Simulation summary

formula	symmetry	method	magnitude of the Zn quadrupole coupling constant [MHz]	highest nuclear quadrupole resonance frequency of zinc [MHz]
triclinic C₂₀H₂₀N₂O₈Zn	P-1	r2SCAN+rVV10	7.54	2.12